formula & method & remark & result \\
\hline
C2/m NbTe2(20-1) on P42/mnm MgF2(101) & r2SCAN+rVV10 with HSE06 band edges & this method failed a lab check: a barrier's change between two metals on one substrate & n-type Schottky barrier 4.08 eV; p-type Schottky barrier 5.55 eV \\
Cu(111)/LaScO$_{3}$(100) (orthorhombic perovskite type) interface & r2SCAN+rVV10 & - & metal–substrate distance 1.80 angstrom \\